Q: What does RPBE give for an ordered alloy with Au on 1 of 16 Mo sites in Mo (Im-3m) (neutral Mo15Au cell of symmetry Pm-3m, in tension along [100], other stresses relaxed) (remark: not checked against measurements; earlier instabilities weren't tested)?
A: The tensile σ_ideal (first true-stress peak) is 18.5 GPa, the critical engineering strain εc at peak tensile stress is 11.2 % and the solute-induced relative change in the host's ideal strength in tension is -32.4 %.

Task: estimate the r2SCAN result for an fcc Cu bicrystal with substitutional Se at its Σ5 (210)[001] symmetric tilt boundary (one Se atom per 0.14 nm² of boundary, pulled along its normal at 0 K with the lateral lattice held, 30-site bicrystal 3.6 Å across at its narrowest with boundaries 12 Å apart) (remark: not checked against measurements; a rearranged structure's, as it gave way in part first, so it may depend much on the loading steps; usually a few % past an instability).
Answer: peak normal stress σ_max in an ab initio tensile test 14.5 GPa

Q: What does PBEsol give for ZrN (Fm-3m) (in tension along [110], other stresses relaxed) (remark: the same calculation in r2SCAN missed its lab check; in r2SCAN an instability sets in before the peak)?
A: The tensile σ_ideal (first true-stress peak) is 49.4 GPa.

Q: What does PBEsol give for Zr substituting for Ni at the Σ5 (210)[001] symmetric tilt grain boundary in CsCl-type NiAl (one Zr atom per 0.37 nm² of boundary, pulled along its normal at 0 K with the lateral lattice held, 88-site bicrystal 5.7 Å across at its narrowest with boundaries 14 Å apart) (remark: not checked against measurements; a rearranged structure's, as it gave way in part first, so it may depend much on the loading steps; usually a few % past an instability)?
A: The peak normal stress σ_max in an ab initio tensile test is 14.9 GPa.

Q: What does RPBE give for an ordered alloy with Mn on 1 of 16 Ru sites in ruthenium metal (No. 194) (neutral Ru15Mn cell of symmetry P-6m2, in tension along [0001], other stresses relaxed) (remark: not checked against measurements; earlier instabilities weren't tested; the pure host has one before its peak)?
A: The tensile σ_ideal (first true-stress peak) is 32.9 GPa, the critical engineering strain εc at peak tensile stress is 11 % and the solute-induced relative change in the host's ideal strength in tension is -17.4 %.

Task: estimate the r2SCAN result for aluminum antimonide (No. 216) (in tension along [100], other stresses relaxed) (remark: this method missed its lab check).
Answer: tensile σ_ideal (first true-stress peak) 16.9 GPa and normalised ideal strength σid/E 0.280

Q: What does PBEsol give for an ordered alloy with N on 1 of 8 P sites in indium(III) phosphide (No. 216) (neutral In8P7N cell of symmetry F-43m, in tension along [111], other stresses relaxed) (remark: not checked against measurements; the functionals may not fail in the same way; earlier instabilities weren't tested; the crystal gives way abruptly)?
A: The tensile σ_ideal (first true-stress peak) is 10.6 GPa and the critical engineering strain εc at peak tensile stress is 11.6 %.